Simulation summary

With DFT (PBE), we obtain for barite-type strontium sulphate a formation energy per atom of -2.2 eV/atom. Measurements on SrSO4 (Pnma) find a formation enthalpy of -1453.2 kJ/mol (celestite, 298 K).